Calculated properties

Calculations on a La dopant on a Hf site in monoclinic HfO2 (space group P21/c) (overall spin moment 1 μB when the defect charge is 0, 0 μB when it is -1) with DD-r2SCAN (remark: such values missed their lab check) yield an effective phonon energy at charge 0, 0/-1 configuration coordinate of 26 meV, a ΔE_rel at q = -1, initial geometry q = 0 of 1.63 eV, a Huang–Rhys S of the final charge state -1 after a vertical transition at the geometry of charge state 0 of 51, an effective phonon energy at charge -1, 0/-1 configuration coordinate of 28 meV and a full width at half maximum of the emission band at 0 K for electron capture at charge 0 of 0.62 eV.